Within rev-vdW-DF2, MoF3 adsorbed on Si-terminated Mo3Si(110) precovered with 17.7 Si per nm² (1.35 nm² cell) (remark: an adsorbed state may be short-lived; the search may have missed a lower arrangement of the layer) is found to have a shortest Mo–Si bond length between adsorbate and surface of 2.45 Å, a shortest F–Si bond length between adsorbate and surface of 1.71 Å and a longest molybdenum-fluorine bond length in the adsorbate of 2.38 Å.